Formula, Space group, Method, Width of the Fermi-level window between the doping limits [eV]
Ga(SeH)Se, "Cc, #9", "derived from HSE06, and from the study of doping limits (r2SCAN, against HSE06's band edges)", 0.73
LiMg6InS8, "Fm-3m, #225", "derived from HSE06, and from the study of doping limits (r2SCAN, against HSE06's band edges)", 1.09
Mg8SbTe6I, "Pmn2_1, #31", "derived from HSE06, and from the study of doping limits (r2SCAN+rVV10, against HSE06's band edges)", 0.55
Li8Ge2TeSe7, "Pmn2_1, #31", "derived from HSE06, and from the study of doping limits (r2SCAN+rVV10, against HSE06's band edges)", 1.15
Cu3Al15TeS23, "P1, #1", "derived from HSE06, and from the study of doping limits (r2SCAN+rVV10, against HSE06's band edges)", 1.21
ordered Ge0.4375Si0.5625, "P1, #1", "derived from HSE06, and from the study of doping limits (r2SCAN, against HSE06's band edges)", 3.27
Al3SbTe3, P-3m1, "derived from HSE06, and from the study of doping limits (r2SCAN+rVV10, against HSE06's band edges)", 0.92
NaLiMgZn2Sn2S8, "P-4, #81", "derived from HSE06, and from the study of doping limits (r2SCAN, against HSE06's band edges)", 0.64